| Formula | Space group | System | Method | Result |
|---|---|---|---|---|
| ZrCu2P2 | P-3m1 | - | DFT-r2SCAN | magnetic moment per atom 0.0 Bohr magnetons per atom |
| (121) perovskite EuMnO3 surface | - | - | DFT-r2SCAN | vacuum work function 5.1 eV |
| VNiAs (vanadium nickel arsenide) | Pnma | - | DFT-r2SCAN | shear modulus 77 GPa; Young's modulus 198 GPa |
| La2SiO2 | I4/mmm | no spin | DFT-r2SCAN | formation energy per atom -2.5 eV atom⁻¹ |